We ran PET-OMat-S (machine-learned potential) on Ni5 Pt3 Si4 (I-42m) (remark: doubtful) and found that its ΔE_mix vs. I4/mmm Pt2Si and I4/mmm Ni2Si is -25.51 meV per atom.